Computed values

NiCu (space group Pmmn), (001) surface, ending in Cu over Ni; DFT (r2SCAN); work function: 4.45 eV